Q: What does DFT-r2SCAN give for the (11-20) surface of PtSeTe in P3m1 (7.8 Å film)?
A: The density of states within about 0.2 eV of the Fermi energy is 0.604 states/eV per atom.

Task: estimate the SCAN result for a substitutional sulfur impurity at the arsenic site in rubidium arsenide (Rb3As) in P63/mmc (1 in 6).
Answer: density of states within about 0.4 eV of the Fermi energy 0.138 states/eV per atom

Task: estimate the SevenNet-l3i5+D3(BJ) (machine-learned potential) result for neutral antisite lithium on the tantalum sublattice in lithium orthotantalate (Li3TaO4) in Pmn21 (32-atom cell, from the pure elements).
Answer: energy of formation 12.39 eV

Q: What does vdW-DF-cx give for a 2D sheet of tantalum disulfide (TaS2) in R-3m (4 layers)?
A: The cleaving energy is 0.54 J/m2.